First-principles data

In2Ga2AlAs5 in R3m, R3m order with 14% unlike pairs | GGA-PBEsol | energy measured from that of the R3m ordering with an unlike-pair fraction of 43%: -0.515 meV atom⁻¹